Calculated properties

## Ca2SF2 (space group P-3m1)
PBEsol results
stiffness matrix element C33: 131.6 GPa
stiffness matrix element C44: 50.03 GPa
polycrystalline Poisson's ratio ν (Hill average): 0.261
polycrystalline longitudinal sound velocity: 6.583 km/s
transverse sound velocity vt of the polycrystalline aggregate: 3.742 km/s
θD from elastic constants: 482.2 K

## TePCl (space group No. 156), on the lattice of TeAsCl
rev-vdW-DF2 results
stiffness matrix element C33: 17.56 GPa
stiffness matrix element C44: 11.15 GPa
polycrystalline Poisson's ratio ν (Hill average): 0.179

## 1T-ZrS₂ (space group No. 164)
r²SCAN+D3(BJ) results
stiffness matrix element C33: 38.64 GPa
stiffness matrix element C44: 10.18 GPa
polycrystalline Poisson's ratio ν (Hill average): 0.222

## LaAuIn5 (space group P4/mmm)
r2SCAN results
stiffness matrix element C33: 101.3 GPa
stiffness matrix element C44: 19.78 GPa
polycrystalline Poisson's ratio ν (Hill average): 0.318
polycrystalline longitudinal sound velocity: 3.353 km/s
transverse sound velocity vt of the polycrystalline aggregate: 1.734 km/s
θD from elastic constants: 196.0 K